Crystal; Symmetry; System; Method; Remark; Result
GeSi2Sn; P3m1; neutral vacancy on the Ge sublattice (next to 1 Si and 3 Sn), 36-site supercell, all Δμ = 0 relative to the elemental phases; DFT (LDA); doubtful: it includes the strain energy of another functional's geometry; defect formation enthalpy ΔHf 1.37 eV
Cu2F12SiSn; P-1; -; hybrid DFT (HSE06); -; volume per atom 12.8 Å^3/atom
C3Hf6N2O (100); C2/m; 6.8 Å thick film; r2SCAN+rVV10; -; vacuum work function 2.51 eV
CoSi4Ti (11-20); R-3m; 3.6 Å thick film; SCAN+rVV10; -; DOS near EF (about ±0.2 eV) 0.473 states/eV per atom
SrPtPoO6; P312; neutral Po interstitial, 27-atom cell, from the pure elements; DFT (LDA); doubtful: it includes the strain energy of another functional's geometry; defect formation enthalpy ΔHf 1.25 eV
Ta5WRu6; Immm; -; optB88-vdW; -; calculated band-gap energy 0.00 eV
Co3Si (100); Pmmn; 7.9 Å thick film; r2SCAN+rVV10; -; "DOS near EF (about ±0.2 eV) 0.581 states/eV per atom; near-EF spin polarization -46.67 %; maximum site-projected spin moment 1.720 Bohr magnetons"
Fe3O12RuSr4; P4/mmm; neutral vacancy on the O sublattice (site 4 of 4), 40-site supercell, all Δμ = 0 relative to the elemental phases; DFT (r2SCAN); -; defect formation enthalpy ΔHf 2.86 eV